Simulation summary

At the BSE on r²SCAN level, K₂AgNbS₄ in Fddd shows a linear dichroism in S K-edge XAS of 0.06 Mb and an energy of the first S K-edge peak below the conduction band minimum (BSE) of 1.6 eV. At the BSE on r²SCAN level, Dy₄MgS₇ in Cm shows a linear dichroism in S K-edge XAS of 0.08 Mb and an energy of the first S K-edge peak below the conduction band minimum (BSE) of -7.2 eV. According to BSE on r²SCAN, Bi₄MgS₇ in Cm has a linear dichroism in S K-edge XAS of 0.41 Mb and an energy of the first S K-edge peak below the conduction band minimum (BSE) of -0.4 eV. At the BSE on r²SCAN level, AlPSe₂S₂ in P222 shows a linear dichroism in S K-edge XAS of 0.40 Mb and an energy of the first S K-edge peak below the conduction band minimum (BSE) of 2.0 eV.